{"formula": "gas-phase reaction MoEt6 → MoHEt5 + C2H4", "xc": "CCSD(T)//PBE0-D3(BJ)", "remark": "not checked against measurements", "enthalpy of reaction at 298 K [kJ mol⁻¹]": 57.2}
{"formula": "gas-phase reaction Ru(CH2CHCH2)2(cod) → Ru(cyclo[CH2CH2CHCHCH2CHCHCH])(CH2CHCH2) + CH3CHCH2", "case": "cod: 1,5-cyclooctadiene", "xc": "PBE0-D3(BJ)", "remark": "not checked against measurements", "enthalpy of reaction at 298 K [kJ mol⁻¹]": 120.9, "ΔS_rxn (298 K, 1 bar) [J/(mol K)]": 221}
{"formula": "gas-phase reaction CuEt → CuH + C2H4", "xc": "r²SCAN-D4//PBE0-D3(BJ)", "remark": "not checked against measurements", "enthalpy of reaction at 298 K [kJ mol⁻¹]": 116.9}
{"formula": "the gas-phase oxidative addition Mo(CH2CHCH2)Cp(CO) + Si2H6 → Mo(CH2CHCH2)(SiH3)2Cp(CO)", "xc": "r²SCAN-D4//ωB97X-D3(BJ)", "remark": "the same calculation in ωB97M-V missed its lab check on transition metals' reaction enthalpies", "ΔH_rxn at 298 K [kJ mol⁻¹]": -153.5}
{"formula": "gas-phase reaction SiBr4 → SiBr3 + Br", "xc": "ωB97M-V//PBE0-D3(BJ)", "enthalpy of reaction at 298 K [kJ mol⁻¹]": 362.1}
{"formula": "vapor-phase conversion of Ta(CH3)3Cl2 and AlH3 into TaH(CH3)2Cl2 and AlH2(CH3) by exchange of ligands", "xc": "CCSD(T)//ωB97X-D3(BJ)", "remark": "not checked against measurements", "ΔH_rxn at 298 K [kJ mol⁻¹]": -3.6}
{"formula": "gas-phase oxidative addition of NH3 to RhCl(PF3)2 to form RhH(NH2)Cl(PF3)2", "xc": "CCSD(T)//ωB97X-D3(BJ)", "remark": "the same calculation in ωB97M-V missed its lab check on transition metals' reaction enthalpies", "ΔH_rxn at 298 K [kJ mol⁻¹]": 14.3}
{"formula": "vapor-phase conversion of TaBr5 and Al(C2H5)3 into Ta(C2H5)Br4 and Al(C2H5)2Br by exchange of ligands", "xc": "ωB97M-V//ωB97X-D3(BJ)", "remark": "not checked against measurements", "ΔH_rxn at 298 K [kJ mol⁻¹]": -62.3, "ΔrG(100 °C, 1 bar) [kJ mol⁻¹]": -66.2, "ΔrG(200 °C, 1 bar) [kJ mol⁻¹]": -67.6, "ΔrG(300 °C, 1 bar) [kJ mol⁻¹]": -69.0, "ΔrG(400 °C, 1 bar) [kJ mol⁻¹]": -70.5}
{"formula": "gas-phase reaction CoCp2 + SiH(NH2)3 → CoHCp + Si(NH2)3(cyclo[CHCHCHCHCH])", "case": "second reactant: a molecular model of a hydride on nitride; surface modeled: silicon nitride", "xc": "r²SCAN-D4//ωB97X-D3(BJ)", "remark": "not checked against measurements", "ΔH_rxn at 298 K [kJ mol⁻¹]": 182.2}
{"formula": "gas-phase reaction Sb(tBu)3 → SbH(tBu)2 + Me2C=CH2", "xc": "CCSD(T)//PBE0-D3(BJ)", "remark": "not checked against measurements", "enthalpy of reaction at 298 K [kJ mol⁻¹]": 72.2}
{"formula": "gas-phase reaction of Zn(C2H5)2 with CH3CH(CH3)OH to form Zn(CH3CH(CH3)O)(C2H5) by proton transfer and C2H6 elimination", "xc": "PW6B95-D3(BJ)//ωB97X-D3(BJ)", "ΔH_rxn at 298 K [kJ mol⁻¹]": -80.2}
{"formula": "gas-phase reaction GaH2Ph → GaH + C6H6", "xc": "CCSD(T)//PBE0-D3(BJ)", "remark": "not checked against measurements", "enthalpy of reaction at 298 K [kJ mol⁻¹]": 58.2}
{"formula": "the gas-phase protolysis TaBr5 + HCOOH → Ta(HCOO)Br4 + HBr", "xc": "r²SCAN-D4//ωB97X-D3(BJ)", "remark": "the same calculation in ωB97M-V missed its lab check on transition metals' reaction enthalpies", "ΔH_rxn at 298 K [kJ mol⁻¹]": -23.4}
{"formula": "gas-phase reaction CH3CHO → CH3CO + H", "xc": "RPBE//PBE0-D3(BJ)", "remark": "not checked against measurements", "enthalpy of reaction at 298 K [kJ mol⁻¹]": 345.2}
{"formula": "gas-phase reaction AlMe2(OiPr) + HF → AlMe2F + iPrOH", "xc": "ωB97M-V//PBE0-D3(BJ) in PySCF", "remark": "not checked against measurements", "enthalpy of reaction at 298 K [kJ mol⁻¹]": -51.0}
{"formula": "gas-phase reaction SiEtF3 → SiHF3 + C2H4", "xc": "r²SCAN-D4//PBE0-D3(BJ)", "remark": "not checked against measurements", "enthalpy of reaction at 298 K [kJ mol⁻¹]": 151.5}